First-principles data

AlBAs2 [C2/m, No. 12]
functional: rev-vdW-DF2
crystallographic density Dx: 4.412 g/cm3
mean NN distance: 2.087 angstrom
lattice parameter a: 10.68 angstrom
lattice parameter b: 3.311 angstrom
c lattice constant: 8.775 angstrom
lattice parameter β (conventional cell): 114.4 deg

HfGe3Si2N8 [Pm, No. 6]
functional: GGA-PBE
crystallographic density Dx: 5.282 g/cm3
mean NN distance: 1.804 angstrom
lattice parameter a: 8.046 angstrom
lattice parameter b: 3.097 angstrom
c lattice constant: 8.062 angstrom
lattice parameter β (conventional cell): 117.9 deg

Ga4SbP4As [R3m, No. 160]
functional: GGA-PBEsol
crystallographic density Dx: 4.467 g/cm3
mean NN distance: 2.394 angstrom
lattice parameter a: 3.876 angstrom
c lattice constant: 51.39 angstrom
mean bond length between the Sb site and its 4 nearest neighbours: 2.735 angstrom

SrCo2ZrO6 [P4/mmm, No. 123]
functional: GGA-PBEsol
crystallographic density Dx: 6.543 g/cm3
mean NN distance: 1.983 angstrom
lattice parameter a: 3.641 angstrom
c lattice constant: 7.516 angstrom
mean bond length between the Sr site and its 20 nearest neighbours: 2.938 angstrom